First-principles data

Sn2Hf3S7Se3 (P3m1, #156), As-on-Se substitution (AsSe) (site 3 of 3), on 1 of 9 sublattice sites
functional: B3PW91
calculated width of the largest electronic gap close to E_F: 0.352 eV
calculated HOMO-LUMO energy gap ΔE_HL: 0.000 eV

ordered CdS0.875Se0.125 (Pmm2, #25), neutral vacancy on the S sublattice (VS) (site 2 of 5), supercell of 32 atoms
functional: r²SCAN
calculated width of the largest electronic gap close to E_F: 1.661 eV
calculated HOMO-LUMO energy gap ΔE_HL: 1.661 eV

wurtzite BeO, Co-on-Be substitution (CoBe), on 1 of 36 sublattice sites
functional: HSE
remark: doubtful
calculated width of the largest electronic gap close to E_F: 5.424 eV
measured: undoped BeO (P63mc): band gap 10.5 eV

ZnCdMg2Te4 (Amm2, #38), neutral vacancy on the Te sublattice (VTe) (next to 1 Cd, 2 Mg and 1 Zn), supercell of 48 atoms
functional: r²SCAN
calculated width of the largest electronic gap close to E_F: 1.967 eV
calculated HOMO-LUMO energy gap ΔE_HL: 1.967 eV